First-principles data

Compound, Symmetry, System, Method, Remark, Result
Cu₈Ge, I4/mmm, -, MACE-MPA-0 (machine-learned potential), -, formation energy 0.00 eV per atom
Pd6Sb2P, P-62m, "(10-10) surface, 12.0 Å film", r2SCAN+SOC, doubtful: it includes the strain energy of another functional's geometry, surface energy 0.71 J/m²
ordered LaP₀.₂₅Sb₀.₅As₀.₂₅, Cmmm, -, HSE12s, -, theoretical band gap 0.00 eV
HfTi4MoN6, C2/m, "(110) surface, 8.6 Å film", r²SCAN, -, surface energy 2.21 J/m²